Simulation summary

formula; space group; method; atomic volume [Å³ per atom]
Ga2 In1 N1 Sb2; #44; mBEEF; 23.5